Computed values

[DFT-r2SCAN] trigonal erbium hydride ErH3(10-10) surface in P-3c1, H-terminated, with ErH2 beneath: shift of the outer H atoms toward the vacuum, relative to the slab midplane = -0.20 Å
[DFT-r2SCAN] YSe2 in P21/c, (100) surface, ending in Se over Y: shift of the outer Se atoms toward the vacuum, relative to the slab midplane = 0.10 Å
[DFT-r2SCAN] low-temperature phase MnBi in P63/mmc, (11-22) surface, ending in half a plane of Mn over Bi: shift of the outer Mn atoms toward the vacuum, relative to the slab midplane = -2.53 Å
[DFT-r2SCAN] rhombohedral Ca-Ag-Al compound Ca3Ag2Al7(10-11) surface in R-3m, terminated by a half layer of Ca, with Al beneath: shift of the outer Ca atoms toward the vacuum, relative to the slab midplane = -0.33 Å
[DFT-r2SCAN] Mg2Au3Zn in P4/mmm, (001) surface, ending in half a plane of Zn over Au: shift of the outer Zn atoms toward the vacuum, relative to the slab midplane = -0.34 Å
[DFT-r2SCAN] C40 NbSi2(10-10) surface, terminated by a half layer of Nb, with 2 Si beneath: shift of the outer Nb atoms toward the vacuum, relative to the slab midplane = -0.27 Å
[r²SCAN+U] monoclinic zirconium vanadium oxide ZrVO4(010) surface in C2/m, ZrVO4-terminated, with ZrVO4 beneath: shift of the outer Zr atoms toward the vacuum, relative to the slab midplane = -0.04 Å, shift of the outer V atoms toward the vacuum, relative to the slab midplane = -0.14 Å
[DFT-r2SCAN] orthorhombic zirconium rhodium phosphide ZrRhP(210) surface in Pnma, P-terminated, with Zr beneath: shift of the outer P atoms toward the vacuum, relative to the slab midplane = -0.01 Å
[r²SCAN+rVV10] monoclinic AsSe2(310) surface in C2/m, Se-terminated, with Se and As beneath: shift of the outer Se atoms toward the vacuum, relative to the slab midplane = 0.03 Å
[r²SCAN+rVV10] monoclinic SnBiBS4(001) surface in P21, Bi-terminated, with S beneath: shift of the outer Bi atoms toward the vacuum, relative to the slab midplane = -0.07 Å
[DFT-r2SCAN] orthorhombic V3CP(130) surface in Cmcm, P-terminated, with V beneath: shift of the outer P atoms toward the vacuum, relative to the slab midplane = 0.04 Å
[DFT-r2SCAN] monoclinic lanthanum nickel germanide La3Ni2Ge4(010) surface in C2/m, La3Ni2Ge4-terminated, with La3Ni2Ge4 beneath: shift of the outer Ni atoms toward the vacuum, relative to the slab midplane = -0.31 Å